Simulation summary

r2SCAN meta-GGA predicts that a Cu dopant on a B site in zinc-blende BP (space group F$\bar{4}$3m, #216) has a nearest-neighbour Cu–P distance, charge state 0 of 2.10 Å, a displacement of Cu from the lattice site in charge state 0 of 0.07 Å, a nearest-neighbour Cu–P distance, charge state -1 of 2.10 Å and a displacement of Cu from the lattice site in charge state -1 of 0.08 Å.